Calculated properties

crystal & space group & system & functional & result \\
\hline
In$_2$Al$_5$Sb$_7$ & I$\bar{4}$m2 & tin-for-aluminum substitution (site 3 of 3), on 1 of 10 sublattice sites & HSE06 & calculated maximum bandgap in the neighbourhood of the Fermi energy 0.746 eV; calculated ε(lowest unoccupied) − ε(highest occupied) 0.000 eV \\
BaCrSeO$_6$ & C2 & neutral oxygen self-interstitial, 27-atom supercell & r2SCAN & total spin magnetic moment of the cell 6 μB; highest spin magnetic moment among all atomic sites 2.069 μB \\